DFT results

r2SCAN+rVV10//rev-vdW-DF2 predicts that the dissociation of adsorbed CH3CH2OH into adsorbed CH3CHOH and H on the Ir(111) surface precovered with 1.9 MeCp ligands per nm² (slab cell with a surface area of 1.61 nm²) (remark: the same calculation in rev-vdW-DF2 missed its lab check on clean surfaces' barriers; it binds differently on the clean surface; the clean surface's cell may differ in width) has a change in apparent activation energy relative to the clean surface, both measured from the gas phase of 0.15 eV.